## HfSiO4 (hafnium silicate) (space group I4_1/amd, no. 141), Ni-for-Si substitution (NiSi)
hybrid DFT (HSE06) results
nearest-neighbour Ni–O distance, charge state -2: 1.83 Å
Ni displacement from the ideal lattice site, charge state -2: 0.11 Å
nearest-neighbour Ni–O distance, charge state -3: 1.89 Å
Ni displacement from the ideal lattice site, charge state -3: 0.04 Å